DFT results

compound  symmetry  case  method  remark  ΔEf [eV]
MnSb4Se7  C2/m  Cu_i^{0} defect, 36-atom supercell, elemental reference states  r2SCAN+rVV10  not the ground state; doubtful: it includes the strain energy of another functional's geometry  0.71
NbWRuCo5  Pmm2  W_Ru^{0} defect, 32-atom supercell, elemental reference states  TM  doubtful: it includes the strain energy of another functional's geometry  0.85
Po2Bi2Se  R-3m  neutral Se-on-Bi antisite, 35-atom cell, from the pure elements  PET-MAD-S 1.6+D3(BJ) (machine-learned potential)  -  1.26
ordered AlAs0.4Sb0.6  R3m  V_Al^{0} defect (site 5 of 5), 40-atom supercell, elemental reference states  DFT (LDA)  doubtful: it includes the strain energy of another functional's geometry  2.85
CdZn3STe3  Pm  neutral Zn vacancy (site 3 of 3), 32-atom cell, from the pure elements  DFT-PBEsol  -  2.44
Rb3BiF6  R3  V_Rb^{0} defect (site 3 of 3), 30-atom supercell, elemental reference states  DFT-PBEsol  -  4.53
Hf2Sn2S5Se3  Pm  V_Se^{0} defect (site 1 of 3), 24-atom supercell, elemental reference states  rVV10  -  1.06
Sc3PtC  Imma  Pt_Sc^{0} defect (15-fold site), 30-atom supercell, elemental reference states  r2SCAN-L  doubtful: it includes the strain energy of another functional's geometry  0.09